Simulation summary

| Formula | Space group | Case | Theory | Remark | Result |
|---|---|---|---|---|---|
| niobium dioxide | Fm-3m, No. 225 | at 6 GPa | DFT-LDA | - | near-Fermi-level density of states (DOS, window half-width ≈ 0.2 eV) 1.128 states/eV per atom; average electron speed at the Fermi level 1.967 10⁵ m/s |
| Sb2ClBr5 | Amm2, No. 38 | - | GGA-PBE | doubtful: it includes the strain energy of another functional's geometry | ΔHf -0.7 eV/atom |
| Zr2Si | I4/mcm | +1.5% biaxial strain in the (001) plane | GGA-PBEsol | - | near-Fermi-level density of states (DOS, window half-width ≈ 0.2 eV) 0.498 states/eV per atom; strain energy 6.782 meV per atom; mean in-plane normal stress in the tension-positive convention 3.799 GPa |
| AgCuCoSn | R3m, No. 160 | - | GGA-PBEsol | - | ΔHf 0.2 eV/atom |
| Pb6S5Se | P-6m2, No. 187 | - | r2SCAN meta-GGA | doubtful: it includes the strain energy of another functional's geometry | ΔHf -0.6 eV/atom |
| KCdF3 | Pm-3m | on the lattice of KZnF3 | WC | - | calculated minimum direct energy gap 6.404 eV |
| CrNi4 | I4/m | - | GGA-PBEsol | - | lowest ω_opt(Γ) (< 0 if imaginary) 211.9 cm⁻¹ |
| W2S3Te | Imm2 | +2.4% biaxial strain in the (010) plane, other dimensions held | PBE+D3(BJ) | - | calculated band gap 0.3 eV |
| Mg2AsI | P3m1, No. 156 | - | PET-OMat-S (machine-learned potential) | - | G_VRH 14.78 GPa; Young's modulus (Voigt–Reuss–Hill average) 39.29 GPa; elastic stiffness coefficient c11 76.68 GPa; elastic stiffness coefficient c12 20.99 GPa; elastic stiffness coefficient c13 18.35 GPa; elastic stiffness coefficient c33 76.16 GPa |
| In3AlN4 | Cm, No. 8 | -1.5% biaxial strain in the (001) plane | PET-OMAD-S (machine-learned potential) | - | average volume per atom 14 Å³ per atom |
| HfTi3Si2Ge2 | Pm | +2% uniaxial strain along [100] | GGA-PBEsol | - | a-axis lattice constant 5.203 angstrom; b lattice parameter 3.688 angstrom; lattice parameter c 6.616 angstrom; density ρ 6.848 g/cm³; average nearest-neighbor distance 2.547 angstrom; minimum distance from Ti to its nearest neighbors 2.546 angstrom |
| ZrNb3Mo2N6 | P3m1, No. 156 | +1.2% biaxial strain in the (0001) plane | GGA-PBE | - | near-Fermi-level density of states (DOS, window half-width ≈ 0.4 eV) 0.402 states/eV per atom; strain energy 5.645 meV per atom; mean in-plane normal stress in the tension-positive convention 6.809 GPa |